Simulation summary

2H-SSeW, +3% shear deformation between [1-100] and [11-20]
functional: PBE+D3(BJ)
mean distance to the closest neighbouring atom: 2.441 Å
shortest S–neighbor distance in the first coordination shell: 2.401 Å
longest S–X distance (X = first-shell neighbor): 2.423 Å

MgHgS2 (magnesium mercury sulfide) (No. 115), at the lattice parameters of CdHgS2
functional: DFT-PBEsol
mean distance to the closest neighbouring atom: 2.515 Å
mean distance d_avg of the 4 nearest atoms from the Mg site: 2.492 Å

GeNi4Si3 (No. 146), ε_biax = +1% in the (0001) plane, all other strains zero
functional: DFT-PBE
mean distance to the closest neighbouring atom: 2.399 Å
shortest Ge–neighbor distance in the first coordination shell: 2.456 Å
longest Ge–X distance (X = first-shell neighbor): 2.526 Å

WPbO4 (tungsten lead oxide) (No. 52), at the lattice parameters of WSnO4
functional: DFT-PBEsol
mean distance to the closest neighbouring atom: 1.921 Å
mean distance d_avg of the 4 nearest atoms from the Pb site: 2.373 Å

Fe-Co-Pt compound Fe5Co3Pt2 (No. 123), ε_biax = -3% in the (001) plane, all other strains zero
functional: DFT-PBEsol
mean distance to the closest neighbouring atom: 2.439 Å
shortest Fe–neighbor distance in the first coordination shell: 2.342 Å
longest Fe–X distance (X = first-shell neighbor): 2.930 Å

Ni-Al compound NiAl (No. 62), at the lattice parameters of NiSi
functional: DFT-PBEsol
mean distance to the closest neighbouring atom: 2.315 Å
mean distance d_avg of the 8 nearest atoms from the Al site: 2.432 Å

Ni2Ge (nickel germanide) (No. 194), at the lattice parameters of Pd2Ge
functional: DFT-PBEsol
mean distance to the closest neighbouring atom: 2.569 Å
average first-shell bond length around the Ni site: 2.777 Å

Li4SrSe2I2 (P4/mmm), +3% shear strain between [001] and [100]
functional: DFT-PBEsol
mean distance to the closest neighbouring atom: 2.676 Å
shortest Se–neighbor distance in the first coordination shell: 2.472 Å
longest Se–X distance (X = first-shell neighbor): 2.475 Å

Se2Sn3Te (No. 164), ε_biax = +1.5% in the (0001) plane, all other strains zero
functional: DFT-PBEsol
mean distance to the closest neighbouring atom: 3.033 Å
shortest Sn–neighbor distance in the first coordination shell: 3.009 Å
longest Sn–X distance (X = first-shell neighbor): 3.146 Å

CoNi4Si10 (cobalt nickel silicide) (No. 87), +3% shear deformation between [001] and [100]
functional: DFT-r2SCAN
mean distance to the closest neighbouring atom: 2.298 Å
shortest Si–neighbor distance in the first coordination shell: 2.288 Å
longest Si–X distance (X = first-shell neighbor): 2.341 Å

CN3Nb3Ta (No. 25), uniaxial strain ∥ [001]: +1%, transverse dimensions constant
functional: DFT-PBEsol
mean distance to the closest neighbouring atom: 2.218 Å
shortest N–neighbor distance in the first coordination shell: 2.207 Å
longest N–X distance (X = first-shell neighbor): 2.285 Å

STa2Te3, two-dimensional crystal
functional: DFT-PBEsol
mean distance to the closest neighbouring atom: 2.601 Å
thickness between the outermost atoms: 3.818 Å
unit cell dimension a: 3.533 Å
unit-cell parameter b: 6.164 Å
mean distance d_avg of the 6 nearest atoms from the Ta site: 2.706 Å

Ni (No. 225)
functional: DFT-PBEsol
mean distance to the closest neighbouring atom: 2.450 Å
unit cell dimension a: 3.465 Å
mean distance d_avg of the 12 nearest atoms from the Ni site: 2.450 Å
experiment: a = 3.52 Å (fcc, 298 K)

LaFeSi (lanthanum iron silicide) (No. 129), uniaxial strain ∥ [110]: +1%, transverse dimensions constant
functional: DFT-PBEsol
mean distance to the closest neighbouring atom: 2.536 Å
shortest La–neighbor distance in the first coordination shell: 2.986 Å
longest La–X distance (X = first-shell neighbor): 3.285 Å

Hf3TiSe8 (hafnium titanium selenide), two-dimensional crystal, uniaxial strain of +0.5% in the sheet plane, transverse to the shortest primitive vector
functional: DFT-PBE
mean distance to the closest neighbouring atom: 2.639 Å
thickness between the outermost atoms: 3.189 Å
shortest Hf–neighbor distance in the first coordination shell: 2.684 Å
longest Hf–X distance (X = first-shell neighbor): 2.689 Å
in-plane lateral strain: -0.092 %

Cd4STe7Zn4 (No. 8), ε_biax = +2% in the (100) plane, all other strains zero
functional: DFT-PBE
mean distance to the closest neighbouring atom: 2.689 Å
shortest Zn–neighbor distance in the first coordination shell: 2.419 Å
longest Zn–X distance (X = first-shell neighbor): 2.785 Å

Sc2GaAl3N6 (scandium gallium aluminum nitride) (No. 12), at the lattice parameters of Sc2InAl3N6
functional: DFT-PBE
mean distance to the closest neighbouring atom: 2.102 Å
mean distance d_avg of the 6 nearest atoms from the Ga site: 2.157 Å

InGaSe2 (I222), +2% biaxial strain in the (001) plane, other dimensions held
functional: DFT-PBE
mean distance to the closest neighbouring atom: 2.723 Å
shortest In–neighbor distance in the first coordination shell: 2.653 Å
longest In–X distance (X = first-shell neighbor): 3.526 Å

ZnSe (zinc selenide) (No. 160), at the lattice parameters of ZnS
functional: DFT-PBEsol
mean distance to the closest neighbouring atom: 2.318 Å
mean distance d_avg of the 4 nearest atoms from the Se site: 2.320 Å

CuNiO4, sheet, +3% biaxial strain in its plane
functional: DFT-PBEsol
mean distance to the closest neighbouring atom: 1.869 Å
thickness between the outermost atoms: 1.910 Å
shortest Ni–neighbor distance in the first coordination shell: 1.855 Å
longest Ni–X distance (X = first-shell neighbor): 1.874 Å

VNbO4 (Cmmm), +1% biaxial strain in the (100) plane, other dimensions held
functional: DFT-PBE
mean distance to the closest neighbouring atom: 2.008 Å
shortest Nb–neighbor distance in the first coordination shell: 2.008 Å
longest Nb–X distance (X = first-shell neighbor): 2.022 Å

Mg4ZnO5 (magnesium zinc oxide) (No. 166), uniaxial strain ∥ [0001]: -1.5%, transverse dimensions constant
functional: DFT-PBEsol
mean distance to the closest neighbouring atom: 2.095 Å
shortest O–neighbor distance in the first coordination shell: 2.083 Å
longest O–X distance (X = first-shell neighbor): 2.125 Å

TlCl (thallium chloride) (No. 63), ε_biax = +1% in the (100) plane, all other strains zero
functional: DFT-PBEsol
mean distance to the closest neighbouring atom: 2.956 Å
shortest Tl–neighbor distance in the first coordination shell: 2.956 Å
longest Tl–X distance (X = first-shell neighbor): 3.697 Å

ZnBi2Te4 (zinc bismuth telluride) (No. 166), at the lattice parameters of MnBi2Te4
functional: rev-vdW-DF2
mean distance to the closest neighbouring atom: 3.001 Å
mean distance d_avg of the 6 nearest atoms from the Zn site: 2.921 Å

LiInS2 (lithium indium sulfide) (No. 122), at the lattice parameters of LiInSe2
functional: DFT-r2SCAN
mean distance to the closest neighbouring atom: 2.552 Å
mean distance d_avg of the 4 nearest atoms from the S site: 2.576 Å

rhombohedral KNbO3 (No. 160)
functional: DFT-PBEsol
remark: doubtful
mean distance to the closest neighbouring atom: 2.055 Å

GdGa2AlO6 (gadolinium gallium aluminum oxide) (No. 8), at the lattice parameters of InGa2AlO6
functional: DFT-PBEsol
mean distance to the closest neighbouring atom: 1.845 Å
mean distance d_avg of the 6 nearest atoms from the Gd site: 2.229 Å

S2Se2SnW, two-dimensional crystal
functional: DFT-PBEsol
mean distance to the closest neighbouring atom: 2.468 Å
thickness between the outermost atoms: 3.102 Å
unit cell dimension a: 3.500 Å
unit-cell parameter b: 6.625 Å
mean distance d_avg of the 6 nearest atoms from the W site: 2.491 Å

W2MoSi6 (C222), +2.4% biaxial strain in the (100) plane, other dimensions held
functional: DFT-PBE
mean distance to the closest neighbouring atom: 2.624 Å
shortest Mo–neighbor distance in the first coordination shell: 2.631 Å
longest Mo–X distance (X = first-shell neighbor): 2.765 Å

YTaO4 (yttrium tantalum oxide) (No. 4), ε_biax = +1% in the (010) plane, all other strains zero
functional: DFT-PBE
mean distance to the closest neighbouring atom: 2.047 Å
shortest Ta–neighbor distance in the first coordination shell: 1.952 Å
longest Ta–X distance (X = first-shell neighbor): 2.209 Å

TiNbO4 (Pmma), -2.25% uniaxial strain along [010], other dimensions held
functional: DFT-r2SCAN
mean distance to the closest neighbouring atom: 1.881 Å
shortest Nb–neighbor distance in the first coordination shell: 1.834 Å
longest Nb–X distance (X = first-shell neighbor): 2.060 Å

Mn-Fe compound MnFe2 (No. 12), uniaxial strain ∥ [100]: -2.25%, transverse dimensions constant
functional: DFT-PBEsol
remark: doubtful
mean distance to the closest neighbouring atom: 2.404 Å
shortest Mn–neighbor distance in the first coordination shell: 2.415 Å
longest Mn–X distance (X = first-shell neighbor): 2.449 Å